Simulation summary

the loss of one Br atom from adsorbed MoO2Br2 to the Mo(321) surface, leaving MoO2Br* and Br*, at a NH precoverage of 12.6 per nm² (1.11 nm² cell) was studied in rev-vdW-DF2 (remark: this method missed its lab check on clean surfaces' barriers; the clean surface's value is doubtful), where its energy of the transition state less that on the clean surface, both relative to the gas equals 2.83 eV.
the reaction Al(CH3CH(CH2)CH3)3* → Al(CH3CH(CH2)CH3)2* + CH3CH(CH2)CH3* on Al-terminated RuAl(100) precovered with 1.9 Me-amd per nm² (1.61 nm² cell, Me-amd: N,N'-dimethylacetamidinate) was studied in r2SCAN+rVV10//rev-vdW-DF2 (remark: the same calculation in rev-vdW-DF2 missed its lab check on clean surfaces' barriers; the barrier may be far too high, as the path may not begin at the reactant's lowest pose; the saddle has no imaginary mode on a rigid slab; the clean surface was searched harder than the layer), where its energy of the transition state less that on the clean surface, both relative to the gas equals 0.05 eV.